Q: What does r2SCAN+rVV10 give for hexagonal indium tin antimonide (InSnSb) in #186?
A: The reflectance (450 nm) is 72 %, the reflectance (550 nm) is 72 %, the reflectance (633 nm) is 75 % and the reflectance (650 nm) is 76 %.

Task: estimate the DFT-r2SCAN result for orthorhombic RhPd5 intermetallic in #65.
Answer: reflectance (450 nm) 69 %, reflectance (550 nm) 72 %, reflectance (633 nm) 73 % and reflectance (650 nm) 74 %